an O vacancy holding one H in amorphous In-Ga-Zn oxide (In:Ga:Zn = 1:3:6), mean over sites by DFT (r2SCAN) (remark: a learned potential made the glass; not checked against measurements) => smallest single-jump barrier for metal-bonded H to form a hydroxyl group, charge state +1 1.18 eV, minimum single-hop migration barrier of H among metal sites, q = +1 1.44 eV
interstitial H in non-crystalline In-Ga oxide of metal ratio In:Ga = 1:2, mean over sites by DFT (r2SCAN) (remark: a learned potential made the glass; not checked against measurements) => lowest single-hop barrier for proton transfer to another O, charge +1 0.73 eV
amorphous indium gallium zinc oxide (In:Ga:Zn = 1:2:1 in atomic ratio) with interstitial hydrogen, mean over sites by hybrid DFT (HSE06) (remark: a learned potential made the glass; not checked against measurements; only 14 of 32 sites gave a value; in r2SCAN it would probably ionise first at some sites; a larger cell would probably lower r2SCAN's barrier at some sites) => smallest single-jump barrier for metal-bonded H to form a hydroxyl group, charge state -1 1.19 eV
interstitial H in non-crystalline In-Zn oxide of metal ratio In:Zn = 1:2, mean over 4 sites with 2 In around the hydroxyl's O by hybrid DFT (HSE06) (remark: a learned potential made the glass; not checked against measurements) => lowest single-hop barrier for proton transfer to another O, charge +1 1.03 eV
O vacancy occupied by a single H atom in amorphous In-Ga-Zn-O (In:Ga:Zn = 2:1:2), mean over sites by HISS (remark: a learned potential made the glass; not checked against measurements; in r2SCAN it would probably ionise first at some sites) => smallest single-jump barrier for metal-bonded H to form a hydroxyl group, charge state +1 1.48 eV
O vacancy binding two H atoms in amorphous In-Ga-Zn-O (In:Ga:Zn = 10:1:1), mean over sites by DD-PBE0 (remark: a learned potential made the glass; not checked against measurements; in r2SCAN it would probably ionise first at some sites; a larger cell would probably lower r2SCAN's barrier at most sites) => lowest single-step barrier from two metal-bound H atoms to one metal-bound H and a hydroxyl in charge state 0 1.48 eV
O vacancy occupied by a single H atom in amorphous In-Ga-Zn-O (In:Ga:Zn = 4:1:1), mean over 4 sites with 4 In around the site by hybrid DFT (HSE06) (remark: a learned potential made the glass; not checked against measurements; in r2SCAN it would probably ionise first at some sites) => smallest single-jump barrier for metal-bonded H to form a hydroxyl group, charge state +1 1.07 eV, minimum single-hop migration barrier of H among metal sites, q = +1 1.77 eV
interstitial H in non-crystalline In-Zn oxide of metal ratio In:Zn = 5:1, mean over 16 sites with 3 In around the hydroxyl's O by hybrid DFT (HSE06) (remark: a learned potential made the glass; not checked against measurements) => lowest single-hop barrier for proton transfer to another O, charge +1 0.67 eV